Simulation summary

| Compound | System | Functional | Remark | Result |
|---|---|---|---|---|
| wurtzite Al0.67Sc0.33N with 8.33% La on the cation sublattice | biaxially strained (+3%) (0001) film, single Al28Sc16La4N48 SQS, coherent polarization reversal through the layered hexagonal phase | DFT (LDA) | not checked against measurements | polarization reversal barrier 111.5 meV per formula unit; energy difference between the reversed and initial states at fixed dopant positions 13.0 meV per formula unit; switched charge density along c divided by two (P_s) 81.0 μC/cm² |
| ZrO2:Lu (Pca2₁, 12.5% cation-site substitution, 3.12% of O sites vacant for charge balance) | 0 GPa, one Zr28Lu4O62 quasirandom supercell, spatially uniform +P to −P switching, tetragonal pathway | HSE06 on r2SCAN+rVV10 geometries | not checked against measurements; the path passes a structure below both polar states | polarization reversal barrier 10.0 meV per formula unit |
| polar orthorhombic (Pca21) HfO2 with Y on 6.25% of the cation sites and F on 3.12% of the anion sites | stress-free, one quasi-random Hf30Y2O62F2 cell, uniform polarization reversal with the polar and spacer layers swapping roles | DFT (r2SCAN) | not checked against measurements; another path to the same state is lower | polarization reversal barrier 75.9 meV per formula unit |
| wurtzite Al0.67Sc0.33N with 2.08% Gd on the cation sublattice | unstressed, one Al31Sc16GdN48 SQS, +P to −P along the lowest unconstrained path located, 48 f.u. switched | DFT (PBEsol) | not checked against measurements | polarization reversal barrier 63.5 meV per formula unit |
| Hf0.5Zr0.5O2:Ca (Pca2₁, 3.12% cation-site substitution, 1.56% of O sites vacant for charge balance) | -1% biaxially strained (001) film, disorder represented by a single Zr16Hf15CaO63 SQS, concerted polarization flip via Pbcm as the oxygens pass between cations from one side of their plane to the other | HSE06 on r2SCAN+rVV10 geometries | not checked against measurements | polarization reversal barrier 174.4 meV per formula unit |
| ZrO2:Sc (Pca2₁, 6.25% cation-site substitution, 1.56% of O sites vacant for charge balance) | (001) layer, +1% biaxial strain, one quasi-random Zr30Sc2O63 structure, lowest polarization-inversion path found with no constraint on the path, 32 formula units | DFT (LDA) | not checked against measurements; the path passes a structure below both polar states | polarization reversal barrier 28.7 meV per formula unit |
| polar orthorhombic (Pca21) Hf0.5Zr0.5O2 with Gd on 3.12% of the cation sites and Ta on 3.12% of the cation sites | stress-free, one quasi-random Hf15Zr15GdTaO64 cell, uniform polarization reversal through the tetragonal structure | DFT (PBEsol) | not checked against measurements | polarization reversal barrier 54.0 meV per formula unit; energy difference between the reversed and initial states at fixed dopant positions -1.4 meV per formula unit; switched charge density along c divided by two (P_s) 54.0 μC/cm² |
| wurtzite GaN with Lu on 8.33% of the cation sites | (0001) film at -1% biaxial strain, one quasi-random Ga44Lu4N48 cell, uniform polarization reversal through the layered hexagonal structure | DFT (r2SCAN) | not checked against measurements | polarization reversal barrier 553.5 meV per formula unit; energy difference between the reversed and initial states at fixed dopant positions 0.1 meV per formula unit; switched charge density along c divided by two (P_s) 132.3 μC/cm² |
| polar orthorhombic (Pca21) Hf0.5Zr0.5O2 with Ga on 6.25% of the cation sites and compensating vacancies on 1.56% of the O sites | (001) film at -3% biaxial strain, one quasi-random Hf15Zr15Ga2O63 cell, uniform polarization reversal with the polar and spacer layers swapping roles | DFT (r2SCAN) | not checked against measurements | polarization reversal barrier 55.2 meV per formula unit; energy difference between the reversed and initial states at fixed dopant positions 31.3 meV per formula unit; switched charge density along c divided by two (P_s) 53.3 μC/cm² |
| wurtzite-type AlN with magnesium substituted on 4.17% and hafnium on 4.17% of the cation sites | zero external stress, single Al44Mg2Hf2N48 SQS cell, concerted ferroelectric switching via layered hexagonal geometry | DFT (r2SCAN) | not checked against measurements | polarization reversal barrier 197.5 meV per formula unit; energy difference between the reversed and initial states at fixed dopant positions 2.4 meV per formula unit; switched charge density along c divided by two (P_s) 130.3 μC/cm² |
| polar orthorhombic Hf0.5Zr0.5O2 (space group 29) with a cation-site Ge fraction of 6.25% | +1% biaxially strained (111) film, disorder represented by a single Hf15Zr15Ge2O64 SQS, concerted polarization flip via Pbcm as the oxygens pass between cations from one side of their plane to the other | DFT (PBEsol) | not checked against measurements | polarization reversal barrier 176.8 meV per formula unit; energy difference between the reversed and initial states at fixed dopant positions 4.6 meV per formula unit; switched charge density along c divided by two (P_s) 78.0 μC/cm² |
| polar orthorhombic (Pca21) ZrO2 | (001) film, +1% biaxial strain, homogeneous switching via Pbcm with O crossing the cation planes | DFT (r2SCAN) | not checked against measurements | polarization reversal barrier 150.5 meV per formula unit; switched charge density along c divided by two (P_s) 69.6 μC/cm² |
| cation-codoped polar orthorhombic Hf0.5Zr0.5O2 containing In (3.12% of cation sites) and Ta (3.12% of cation sites) | at zero stress, one Hf15Zr15InTaO64 SQS realization, spatially uniform switching, roles of polar and spacer layers exchanged | DFT (r2SCAN) | not checked against measurements; another path to the same state is lower | polarization reversal barrier 59.4 meV per formula unit |
| Y,Ti-codoped polar orthorhombic (Pca2_1) ZrO2 with Y on 6.25% and Ti on 3.12% of the cation sites and compensating vacancies on 1.56% of the O sites | unstressed, one Zr29Y2TiO63 SQS, +P to −P along the lowest unconstrained path located, 32 f.u. switched | DFT (PBEsol) | not checked against measurements | polarization reversal barrier 16.1 meV per formula unit |
| wurtzite GaN with Mg on 8.33% of the cation sites and Zr on 8.33% of the cation sites | stress-free, one quasi-random Ga40Mg4Zr4N48 cell, lowest unconstrained path found for polarization reversal in 48 formula units | DFT (r2SCAN) | not checked against measurements | polarization reversal barrier 97.0 meV per formula unit |
| polar orthorhombic (Pca21) Hf0.5Zr0.5O2 with Ce on 18.8% of the cation sites | stress-free, one quasi-random Hf13Zr13Ce6O64 cell, uniform polarization reversal with the polar and spacer layers swapping roles | HSE06 on r2SCAN+rVV10 geometries | not checked against measurements | polarization reversal barrier 25.8 meV per formula unit |
| polar orthorhombic Hf0.5Zr0.5O2 (space group 29) with a cation-site Ti fraction of 3.12% | at zero stress, one Zr16Hf15TiO64 SQS realization, spatially uniform switching, roles of polar and spacer layers exchanged | DFT (LDA) | not checked against measurements; another path to the same state is lower | polarization reversal barrier 135.7 meV per formula unit |
| polar orthorhombic (Pca21) HfO2 with Ca on 6.25% of the cation sites and Mo on 6.25% of the cation sites | stress-free, one quasi-random Hf28Ca2Mo2O64 cell, uniform polarization reversal with the polar and spacer layers swapping roles | DFT (LDA) | not checked against measurements; the band's highest image may be no saddle; another path to the same state is lower | polarization reversal barrier 110.1 meV per formula unit |
| HfO2:Al (Pca2₁, 6.25% cation-site substitution, 1.56% of O sites vacant for charge balance) | (111) thin film, in-plane biaxial strain +2%, one Hf30Al2O63 quasirandom supercell, homogeneous ferroelectric switching along the polar/spacer layer-exchange path | HSE06 on r2SCAN+rVV10 geometries | not checked against measurements; may be too low, as this method's own top may lie elsewhere; another path to the same state is lower | polarization reversal barrier 28.0 meV per formula unit |
| ZrO2:Y (Pca2₁, 6.25% cation-site substitution, 1.56% of O sites vacant for charge balance) | +3% biaxially strained (001) film, disorder represented by a single Zr30Y2O63 SQS, concerted polarization flip via Pbcm as the oxygens pass between cations from one side of their plane to the other | HSE06 on r2SCAN+rVV10 geometries | not checked against measurements | polarization reversal barrier 190.9 meV per formula unit |
| ZrO2:Sb (Pca2₁, 12.5% cation-site substitution, 3.12% of O sites vacant for charge balance) | unstressed, one Zr28Sb4O62 SQS, uniform polarization inversion, SA-type oxygen displacement across the cation planes, Pbcm structure on the path | r2SCAN+rVV10 | not checked against measurements | polarization reversal barrier 158.4 meV per formula unit; energy difference between the reversed and initial states at fixed dopant positions 30.9 meV per formula unit; switched charge density along c divided by two (P_s) 75.2 μC/cm² |
| polar orthorhombic (Pca21) Hf0.5Zr0.5O2 with Al on 6.25% of the cation sites, compensating vacancies on 1.56% of the O sites and uncompensated vacancies on 1.56% of the O sites | stress-free, one quasi-random Hf15Zr15Al2O62 cell, lowest unconstrained path found for polarization reversal in 32 formula units | DFT (LDA) | not checked against measurements; the saddle is unconfirmed; a path that begins at a vacancy wasn't tried | polarization reversal barrier 59.3 meV per formula unit |
| polar orthorhombic Hf0.5Zr0.5O2 (space group Pca2_1) with 6.25% of the cations replaced by La and 3.12% of the anions replaced by F | 0 GPa, one Hf15Zr15La2O62F2 quasirandom supercell, spatially uniform +P to −P switching, tetragonal pathway | DFT (LDA) | not checked against measurements | polarization reversal barrier 46.0 meV per formula unit; energy difference between the reversed and initial states at fixed dopant positions 11.9 meV per formula unit; switched charge density along c divided by two (P_s) 50.5 μC/cm² |
| Y,Ge-codoped polar orthorhombic (Pca2_1) Hf0.5Zr0.5O2 with Y on 6.25% and Ge on 3.12% of the cation sites and compensating vacancies on 1.56% of the O sites | at zero stress, one Zr15Hf14Y2GeO63 SQS realization, spatially uniform switching, roles of polar and spacer layers exchanged | r2SCAN+rVV10 | not checked against measurements | polarization reversal barrier 39.5 meV per formula unit; energy difference between the reversed and initial states at fixed dopant positions 22.6 meV per formula unit; switched charge density along c divided by two (P_s) 45.8 μC/cm² |